DFT results

When the (100) surface of YGe [Pnma] (3.9 Å film) is calculated with TM, the calculated band gap is 0.00 eV. In experiments on bulk YGe (Cmcm), the band gap is 0 eV (metallic, no gap). When the (11-20) surface of Zr2InN [R-3m] (6.5 Å film) is calculated with DFT-HSE06, the calculated band gap is 0.00 eV. We ran mBEEF on orthorhombic ZrTaC2(010) surface [Pmmn] (6.8 Å film) and found that its calculated band gap is 0.00 eV. We ran DFT-HSE06 on Ti3TaAl2C2 [P3m1] and found that its calculated band gap is 0.00 eV.